With HSE06 ΔSCF on r2SCAN geometries, we obtain for an In atom (neighbours O at 2.06, 2.10, 2.16, 2.28 and 2.29 Å; H at 1.95 Å; nearest metal Ga at 2.99 Å; 1.95 Å from the defect) at an O vacancy holding one H (charge +1; as H on metal; the missing O was bonded to 3 In and 1 Zn; nearest metals In at 2.1 Å, In at 2.1 Å, In at 2.5 Å, Zn at 2.7 Å and Ga at 3.1 Å) in InGaZnO₄ (amorphous, quench rate = 3 K/ps) (remark: not checked against measurements; a learned potential made the glass; without the cell's charged background, about 0.2 eV higher per unit of positive charge) a ΔBE(In 3d) relative to the In mean in the defect-free film of -0.30 eV.

Calculations on the reaction MoH(Cp)* → MoH* + (Cp)* on Mo(110) with RPBE//rev-vdW-DF2 yield a forward barrier Ea,fwd, referenced to the adsorbed reactant of 0.34 eV.

Calculations on the reaction Ru(dmbd)* → Ru(CH3C(CH)C(CH2)CH3)* + H* on Ru(10-15) (dmbd: 2,3-dimethylbutadiene) with harmonic transition-state theory on r2SCAN+rVV10//rev-vdW-DF2 (remark: the same calculation in rev-vdW-DF2 missed its lab check on barriers) yield a log10 of the forward rate constant in s⁻¹ at 200 °C of 7.2, a log10 of the forward rate constant in s⁻¹ at 300 °C of 8.3, a log10 of the forward rate constant in s⁻¹ at 400 °C of 9.1 and a lg(k_rev/s⁻¹) at 300 °C, site-normalised, unit coverages of 6.1.

Calculations on interstitial F in amorphous Ga-Zn oxide (Ga:Zn = 1:2) (at a site where it rests at charge -1 as a fluoride ion, with F bonded to Zn at 2.03 Å, Zn at 2.04 Å, Zn at 2.20 Å, Fermi level at the conduction band minimum, against ½F2) with HSE06 (remark: a learned potential made the glass; not checked against measurements; one site in one model) yield a ΔEf (charge -1) of -3.83 eV.